DFT results

[DFT-r2SCAN] IrO2 in P42/mnm, Au migration by the vacancy mechanism, on Ir's site, paired with a vacancy of Ir, rich limits set by the pure elements or spontaneous vacancies, ignoring other compounds (remark: this method missed its lab check; a structure wasn't relaxed in its final electronic state; diffusion in real samples may be far faster): Ir-rich activation energy for diffusion via equilibrium vacancies = 8.34 eV, O-rich activation energy for diffusion via equilibrium vacancies = 5.48 eV
[DFT-r2SCAN] intermetallic RuTi in Pm-3m, rhodium diffusion by exchange with a vacancy, on Ru's site, paired with a vacancy of Ru, rich limits set by the pure elements or spontaneous vacancies, ignoring other compounds (remark: this method missed its lab check; an upper bound; diffusion in real samples may be far faster): Ru-rich activation energy for diffusion via equilibrium vacancies = 7.06 eV, Ti-rich activation energy for diffusion via equilibrium vacancies = 5.36 eV